According to HSE06+D3, neon (Ne) in Pm$\bar{3}$n (remark: doubtful: two programs disagree under rVV10; without LO-TO splitting) has a highest-frequency Γ mode without LO–TO splitting of 138 cm^-1. According to LDA+U, CaAg2GaGe in I4mm has a density of electronic states g(E) within roughly 0.2 eV on either side of the Fermi level of 0.419 states/eV per atom.